Calculated properties

r2SCAN + 3- and 4-phonon and isotope scattering gives zinc-blende SeZn (space group F-43m, #216) (remark: not checked against measurements) a mean inverse phonon lifetime at 0.5 THz and 300 K of 4.8 ns⁻¹, a mean inverse phonon lifetime at 1 THz and 300 K of 9.1 ns⁻¹, a mean inverse phonon lifetime at 1.5 THz and 300 K of 33 ns⁻¹, a mean inverse phonon lifetime at 2 THz and 300 K of 72 ns⁻¹ and a mean inverse phonon lifetime at 3 THz and 300 K of 89 ns⁻¹.
PBEsol (partly with r2SCAN force constants) + 3- and 4-phonon and isotope scattering predicts that BN (space group F-43m) (remark: not checked against measurements) has a mean inverse phonon lifetime at 3 THz and 300 K of 5.9 ns⁻¹, a mean inverse phonon lifetime at 4 THz and 300 K of 8.8 ns⁻¹, a mean inverse phonon lifetime at 6 THz and 300 K of 18 ns⁻¹, a mean inverse phonon lifetime at 8 THz and 300 K of 23 ns⁻¹, a mean inverse phonon lifetime at 12 THz and 300 K of 37 ns⁻¹ and a mean inverse phonon lifetime at 16 THz and 300 K of 69 ns⁻¹.
PBEsol (partly with r2SCAN force constants) + 3- and 4-phonon and isotope scattering predicts that monoclinic HfO2 (space group P21/c, #14) (remark: not checked against measurements; the host's anharmonic force constants fit less well than usual) has a mean inverse phonon lifetime at 1.5 THz and 300 K of 40 ns⁻¹, a mean inverse phonon lifetime at 2 THz and 300 K of 60 ns⁻¹, a mean inverse phonon lifetime at 3 THz and 300 K of 120 ns⁻¹, a mean inverse phonon lifetime at 4 THz and 300 K of 180 ns⁻¹, a mean inverse phonon lifetime at 6 THz and 300 K of 320 ns⁻¹ and a mean inverse phonon lifetime at 8 THz and 300 K of 670 ns⁻¹.
r2SCAN + 3- and 4-phonon and isotope scattering predicts that sphalerite TeZn (remark: not checked against measurements) has a mean inverse phonon lifetime at 0.5 THz and 300 K of 3.4 ns⁻¹, a mean inverse phonon lifetime at 1 THz and 300 K of 6.7 ns⁻¹, a mean inverse phonon lifetime at 1.5 THz and 300 K of 49 ns⁻¹ and a mean inverse phonon lifetime at 2 THz and 300 K of 67 ns⁻¹.